LuNbSe₄ (#15), (001) plane strained biaxially by -0.5%
functional: r²SCAN
longest distance from Se to its first shell of neighbours: 2.960 Å
strain normal to the (001) plane: 0.437 %